First-principles data

Pd2Sr2SiP (P-6m2)
functional: r²SCAN
volume per atom: 22.8 Å3/atom

NaRaF3 (Pm-3m)
functional: r²SCAN
high-frequency relative permittivity: 2.43

Hf2MgCaN4 (R-3m)
functional: r²SCAN, of the electrons alone, at long wavelengths
refractive index (RI): 2.765
birefringence: 0.319

Cr3MgK4O12 (P-3)
functional: r²SCAN
density: 2.67 g/cm3
E_compound − E_competing phases: 11 meV per atom
E_coh: 4.66 eV/atom

Hf4RuPd (P4/mmm)
functional: isotropic Eliashberg theory in PBEsol
T_c (isotropic Migdal–Eliashberg): 0.4 K

K2CsOI (P4/mmm)
functional: r²SCAN
high-frequency relative permittivity: 3.09

AgInSe2 (R-3m)
functional: r²SCAN+rVV10
theoretical VBM–CBM gap: 0.00 eV
expt.: AgInSe2 (I-42d): band gap 1.18 eV

RhBiTe (P2_13), temperature: 300, grain: 50
functional: r²SCAN
largest eigenvalue of κ_lat (r2SCAN, phonon BTE, T = 300 K): 9.68 W/mK
minimum over directions of the lattice thermal conductivity κ_l at 300 K from r2SCAN Boltzmann transport: 9.68 W/mK
ratio of κ_L in the most conductive direction to that in the least conductive at 300 K (Boltzmann transport, r²SCAN): 1.00
isotropic average of the lattice thermal conductivity tensor at 300 K without isotopic disorder (phonon Boltzmann equation, r2SCAN meta-GGA): 9.81 W/mK
mean relative phonon linewidth at 300 K (BTE, r2SCAN): 0.4 %
thermal-conductivity-weighted median phonon mean free path at 300 K from r2SCAN BTE calculations: 121.6 nm